Computed values

ZnTiSn(PO4)3 (space group #161) by r2SCAN+U → site-resolved magnetic moment (Ti) 0.71 Bohr magnetons
AlTa4Te6Se2 (space group Imm2) by r2SCAN+rVV10 shifted to the HSE06 gap → calculated absorption threshold measured from the band-gap energy 0.44 eV, direct-transition absorption onset at α = 10 × 10⁴ cm⁻¹ 1.19 eV, α_direct at λ = 589 nm 22 per μm, ideal solar cell efficiency η (thickness L = 0.5 μm, direct absorption) 16.4 %
Tb8Rh5C12 (space group #12) by r2SCAN meta-GGA → Tb-5d N(EF) per eV per Tb atom 0.26, Rh-4d N(EF) per eV per Rh atom 0.24, C-2p N(EF) per eV per C atom 0.12
SrNi6In6 (space group Immm) by r2SCAN meta-GGA → ρλ product along the least favorable axis 27.3 ×10⁻¹⁶ Ω m²